DFT results

Task: estimate the r²SCAN result for Ir8Zn4GaSi3 (space group P4/mmm).
Answer: volume 13 Å³ per atom